When initially bare 4H-SiC(11-20) after adsorption of 14.9 HCl per nm² (surface area of 1.07 nm² per cell) is calculated with r2SCAN+rVV10 (remark: a rebuilt layer, which a real surface needn't reach), the broken backbonds per supercell is 10.

When H-passivated Ge(111) slab, one H per top Ge atom, with 3.2 HCl per square nanometre adsorbed on it (surface area of 1.25 nm² per cell) is calculated with r2SCAN+rVV10 (remark: a rebuilt layer, which a real surface needn't reach), the broken backbonds per supercell is 4.